crystal	symmetry	method	spectral reflectance R(λ) at 450 nm [%]	spectral reflectance R(λ) at 550 nm [%]	spectral reflectance R(λ) at 633 nm [%]	spectral reflectance R(λ) at 650 nm [%]
Hf₁₀NbAlSb₄	I422, #97	DFT (r2SCAN)	48	50	53	54
W₂Co₃P	P6₃/mmc, #194	DFT (r2SCAN)	53	56	55	57
BaIr2Zn3	Cmcm	DFT (r2SCAN)	46	52	55	57
ScPtSi₂	Cmcm, #63	DFT (r2SCAN)	46	46	50	51
SrLa₂Au	P4mm, #99	DFT (r2SCAN)	57	63	65	64
Co2Al5	P63/mmc	DFT (r2SCAN)	46	52	53	52
Ba3Pt2In3	Cmcm	DFT (r2SCAN)	42	42	52	54
Hf₈ON₂	C2/m, #12	DFT (r2SCAN)	45	46	47	48
Co₂GaGe	P4/mmm, #123	DFT (r2SCAN)	48	51	48	47
TiNbGa₂	Amm2, #38	DFT (r2SCAN)	46	48	51	51
AgGa₈Al₂	P4/mmm, #123	DFT (r2SCAN)	90	89	89	89
Ag2ZrIn	P4mm	DFT (r2SCAN)	49	43	45	47
MgPt₆Ga₈	R3̄, #148	DFT (r2SCAN)	51	46	43	42
CH₅S	Cc, #9	r2SCAN+rVV10	20	35	35	35
Pt6Cu5Ga	Immm	DFT (r2SCAN)	54	55	58	60
Ca2Pt9Ga6	P6/mmm	DFT (r2SCAN)	62	65	68	68
AuSbAs2	C2/m	DFT (r2SCAN)	59	62	62	63
YZrPt	Pnma, #62	DFT (r2SCAN)	42	47	50	50
Pd4AgBi	C2/m	DFT (r2SCAN)	53	59	63	64
Ba2PtSb2	C2/m	r2SCAN+rVV10	38	38	39	40
Lu₃TlC	Pm3̄m, #221	DFT (r2SCAN)	41	45	49	49
Zr₅Bi	P6̄2m, #189	DFT (r2SCAN)	58	57	61	61
Rb₂TlAg₂Br₇	I4/mmm, #139	r2SCAN+rVV10	4	3	21	25
PdPtCuAu	P4mm, #99	DFT (r2SCAN)	57	63	66	67
Ba₃Pd₂Ag	R3̄c, #167	DFT (r2SCAN)	33	38	42	45
Ca₃Ni₇B₂	R3̄m, #166	DFT (r2SCAN)	47	54	58	59
La₃In₄Si	I4/mcm, #140	DFT (r2SCAN)	52	51	50	50
Nb2P	Pnma	DFT (r2SCAN)	53	56	55	56
Fe6GaSi	P4/mmm	DFT (r2SCAN)	52	52	53	53
Ca₂Rh₂Tl₃	C2/m, #12	DFT (r2SCAN)	51	51	54	54
Ca₃Cu₈Ag	R3m, #160	DFT (r2SCAN)	54	61	66	68
Ti₄CSb₂P	P3̄m1, #164	DFT (r2SCAN)	47	44	54	56